crystal & space group & theory & remark & dissociation barrier of adsorbed CO (MLIP, on MLIP-relaxed structures) [eV] & MLIP transition-state energy for CO dissociation on MLIP-relaxed structures [eV] & E_ads(dissociated CO, adjacent fragments, MLIP//MLIP) [eV] \\
\hline
L21 MnNi2Sn(110) surface & - & PET-MAD, on structures that it relaxed and DFT didn't & on (110), next to Mn and Ni & 1.19 & -1.41 & -3.30 \\
monoclinic Al3W(001) surface & C2/m & PET-MAD, on structures that it relaxed and DFT didn't & on (001), next to Al & 0.66 & -0.02 & -2.89 \\